crystal; symmetry; system; method; remark; result
aluminum nitride; -; hydrogen at an interstitial site, charge 0, spin 1/2, about C3v symmetry, nucleus: N with 4 Al at 1.88 to 1.90 Å, 2.33 Å from the atom with the most spin, mean of 3 alike; DD-PBE0 on HSE06 geometries; this charge is never the stable one; "isotropic part of the nitrogen-14 hyperfine tensor 7.92 MHz; dipolar hyperfine coupling T of ¹⁴N (A∥ = A_iso + 2T) 2.96 MHz; quadrupolar coupling constant CQ for nitrogen-14 -0.03 MHz; Voronoi spin population of the atom 0.052 electrons"
cubic boron nitride; -; native nitrogen interstitial, charge 0, spin 1/2, about D2 symmetry, nucleus: N with 4 B at 1.53 to 1.58 Å, 2.24 Å from the atom with the most spin, mean of 4 alike; hybrid DFT (HSE06); -; "isotropic part of the nitrogen-14 hyperfine tensor 11.2 MHz; dipolar hyperfine coupling T of ¹⁴N (A∥ = A_iso + 2T) 2.21 MHz; quadrupolar coupling constant CQ for nitrogen-14 -0.63 MHz; electric field gradient asymmetry parameter 0.61; Voronoi spin population of the atom 0.035 electrons; l = 0 projected spin population in the atom's PAW sphere 0.004 electrons"
silicon; -; substitutional gold impurity complexed with a substitutional nitrogen impurity, charge -1, spin 1/2, about Cs symmetry, nucleus: N with 3 Si at 1.84 Å, part of the defect, 3.07 Å from the atom with the most spin; r²SCAN on HSE06 geometries; in a test radical the isotropic part was over 25% off the all-electron value; "isotropic part of the nitrogen-14 hyperfine tensor 0.70 MHz; dipolar hyperfine coupling T of ¹⁴N (A∥ = A_iso + 2T) 0.32 MHz"
beta-silicon nitride; #176; carbon on the nitrogen site complexed with germanium on the silicon site, charge 0, spin 1/2, on the N site with 3 Si at a mean 1.73 Å, about Cs symmetry, nucleus: N with 2 Si at 1.72 Å and 1 Ge at 1.82 Å, 3.02 Å from the atom with the most spin, mean of 2 alike; hybrid DFT (HSE06); -; "isotropic part of the nitrogen-14 hyperfine tensor 1.45 MHz; dipolar hyperfine coupling T of ¹⁴N (A∥ = A_iso + 2T) 0.69 MHz; quadrupolar coupling constant CQ for nitrogen-14 -2.73 MHz; electric field gradient asymmetry parameter 0.47; Voronoi spin population of the atom 0.010 electrons; l = 0 projected spin population in the atom's PAW sphere 0.001 electrons"
gallium nitride; -; antimony on the nitrogen site, charge +2, spin 1, about C1 symmetry, nucleus: N with 4 Ga at 1.91 to 1.98 Å, 3.17 Å from the atom with the most spin; DD-PBE0 on HSE06 geometries; the ground state is unsure; "isotropic part of the nitrogen-14 hyperfine tensor 5.47 MHz; dipolar hyperfine coupling T of ¹⁴N (A∥ = A_iso + 2T) 2.47 MHz; quadrupolar coupling constant CQ for nitrogen-14 0.72 MHz; Voronoi spin population of the atom 0.093 electrons"
hafnium silicate; #141; nitrogen on the oxygen site, charge +2, spin 1/2, about C1 symmetry, nucleus: N with 1 O at 1.41 Å, 1 Si at 1.84 Å and 1 Hf at 2.19 Å, part of the defect and with the most spin; hybrid DFT (HSE06); a lower, rearranged state exists; "isotropic part of the nitrogen-14 hyperfine tensor 38.9 MHz; dipolar hyperfine coupling T of ¹⁴N (A∥ = A_iso + 2T) 42.5 MHz; quadrupolar coupling constant CQ for nitrogen-14 -6.60 MHz; electric field gradient asymmetry parameter 0.63; Voronoi spin population of the atom 0.803 electrons; l = 0 projected spin population in the atom's PAW sphere 0.024 electrons"
sinoite (disilicon dinitride oxide); -; oxygen-on-nitrogen antisite defect complexed with a silicon vacancy, charge -2, spin 1/2, about C1 symmetry, nucleus: N with 2 Si at 1.66 Å, with the most spin; r²SCAN on HSE06 geometries; in a test radical the isotropic part was over 25% off the all-electron value; "isotropic part of the nitrogen-14 hyperfine tensor 54.9 MHz; dipolar hyperfine coupling T of ¹⁴N (A∥ = A_iso + 2T) 31.6 MHz"
germanium; -; substitutional nitrogen impurity, at the measured lattice, charge 0, spin 1/2, about C3v symmetry, nucleus: N with 4 Ge at 2.10 to 2.13 Å, part of the defect, 2.12 Å from the atom with the most spin; PBEsol on HSE06 geometries; "probably depends on the cell's size; sensitive to the k-mesh"; "isotropic part of the nitrogen-14 hyperfine tensor 129 MHz; dipolar hyperfine coupling T of ¹⁴N (A∥ = A_iso + 2T) 0.40 MHz; quadrupolar coupling constant CQ for nitrogen-14 0.24 MHz; Voronoi spin population of the atom 0.067 electrons"